Simulation summary

At the PBEsol level, rocksalt MgO with 4 Mg replaced by Be in a supercell of 16 formula units (one quasi-random cell, (001) film at 0% biaxial strain, space group P1, pseudocubic axes a ≤ b, single domain at 0 K and fixed strain) (remark: the same calculation in r2SCAN+rVV10 missed its lab check; r2SCAN+rVV10 misses the rise in permittivity seen in real (Be,Mg)O films) shows a lowest principal static permittivity of 9.16, a middle principal static permittivity of 9.57 and a highest principal static permittivity of 11.9. At the RPBE ΔSCF on r²SCAN+rVV10 geometries level, a surface Ir atom (bonded to 9 Ir, and to C of the adsorbate; 0.1 Å above the adsorbate-free surface's top heavy atom) beside reacted ZnMe2 (split into CH3Zn (on Ir) and CH3 (on Ir)) on clean Ir(111) (surface coverage 0.98 nm⁻²) (remark: its lab check passed, but had no case like this; other products may be lower) shows a core-level Ir 4f7/2 binding energy (from the Fermi level, calibrated to one measured line) of 60.49 eV and a core-level Ir 4f7/2 binding-energy shift (relative to the substrate's own line) of -0.32 eV. At the ωB97M-V//ωB97X-D3(BJ) level, the gas-phase dissociative electron attachment e⁻ + Fe(CO)3(SMe2) → Fe(CO)2(SMe2)⁻ + CO (remark: not checked against measurements; a ground state's spin is unsure; spin-contaminated) shows a thermochemical threshold energy at 0 K of 0.81 eV. According to RPBE on rev-vdW-DF2 geometries, one Hf atom on free-standing monolayer 1H-TaS2 with two S vacancies, one in each face and as close as they can be (remark: the same calculation in r2SCAN+rVV10 missed its lab check) has a binding energy (at its deepest site, against the free atom, positive if bound) of 6.24 eV, an energy relative to the free atom (at the transition state for passing through) of -3.83 eV, an energy relative to an adatom on the pristine sheet (at its deepest site) of 0.05 eV and an energy relative to an adatom on the pristine sheet (at the transition state for passing through) of 2.46 eV. According to optB88-vdW//r²SCAN+rVV10, HfCl4 adsorbed on a full inhibitor layer of ethanol (bound by EtOH + OH* → C2H5O* + H2O; 4.7 per nm²), less one molecule per cell, on amorphous Ta2O5 with 4.7 OH/nm² (in-plane cell area 1.27 nm²) (remark: not checked against measurements; one patch of a glass that a learned potential made; the slab has a lower form) has a molecular adsorption energy (negative if bound) of -1.28 eV. According to PBEsol + Landauer transport, the Σ51 (551)[1-10] symmetric tilt grain boundary in rock-salt TiC (remark: the same calculation in r2SCAN missed its lab check on pure metals' clean boundaries) has a specific resistance of 8.52 fΩ m², a mean electron reflection probability of 73.2 % and a Landauer conductance per area of 0.08594 ×10¹⁵ S/m². At the transition-state theory on HSE06-D3(BJ)//r²SCAN+rVV10 level, the reaction InMe3 → InMe2* + Me* (InMe3 = trimethylindium) on amorphous HfO2 with 6.7 OH/nm² (1.19 nm² supercell, gas pressure 10 Pa) (remark: r2SCAN+rVV10 missed its lab check on sticking probabilities; one patch of a glass that a learned potential made; the product can fall back, so it assumes a further step that takes 1 s; the saddle may be that of another motion; with estimated vibrations) shows a log10 of the net rate per site in s⁻¹, ignoring competing reactions (150 °C) of -3.5, a log10 of the net rate per site in s⁻¹, ignoring competing reactions (250 °C) of -4.7, a log10 of the net rate per site in s⁻¹, ignoring competing reactions (350 °C) of -6.3 and a log10 of the net rate per site in s⁻¹, ignoring competing reactions (450 °C) of -7.5. According to r2SCAN, an O–O defect pair (O_N–O_N) in wurtzite AlN [P63mc, no. 186] (q = 0) (remark: such values missed their lab check) has an initial-state N 1s binding-energy shift from the perfect crystal (one atom 4.2 Å from the defect's centre) of 0.01 eV, an initial-state N 1s binding-energy shift from the perfect crystal (one atom 4.8 Å from the defect's centre) of -0.33 eV and an initial-state N 1s binding-energy shift from the perfect crystal (one atom 4.9 Å from the defect's centre) of -0.38 eV. According to LAK, NiAs-type PtBi (r2SCAN-relaxed structure) has a ballistic conductance per area (across the (0001) plane) of 0.694 ×10¹⁵ S/m², a ballistic conductance per area (across the (10-10) plane) of 0.791 ×10¹⁵ S/m², a ballistic conductance per area (across the (11-20) plane) of 0.805 ×10¹⁵ S/m² and a ballistic conductance per area (across the (10-11) plane) of 0.754 ×10¹⁵ S/m². At the r²SCAN ΔSCF on r²SCAN+rVV10 geometries level, an S atom (bonded to 2 H, and to 2 Mo of the surface) of intact adsorbed H2S on clean Mo(110) (surface coverage 0.89 nm⁻²) (remark: at best metastable, as a reacted form is lower) shows a core-level S 2p3/2 binding energy (from the Fermi level, calibrated to one measured line) of 164.24 eV. According to CCSD(T)//ωB97X-D3(BJ), Cu(OH)(g) dissociating to Cu(g) and OH(g) (remark: not checked against measurements) has a bond dissociation energy at 0 K of 3.24 eV. At the HSE06 on r²SCAN+rVV10 geometries level, tetragonal (P42/nmc) Hf0.5Zr0.5O2 with Sc on 6.25% of the cation sites and Ta on 6.25% of the cation sites (stress-free, one quasi-random Hf14Zr14Sc2Ta2O64 cell) (remark: the same calculation in r2SCAN+rVV10 missed its lab check) shows an energy relative to the polar Pca21 phase of 54.3 meV per formula unit.